Pt (100)/monoclinic HfO2 (10-1) interface
functional: r2SCAN+rVV10
remark: this method failed a lab check: work of separation
work of separation: 1.62 J/m²